Fe5B2 (#15)
functional: r²SCAN
volume: 10 Å³ per atom

NiPtAl3 (#164)
functional: r²SCAN
volume: 15 Å³ per atom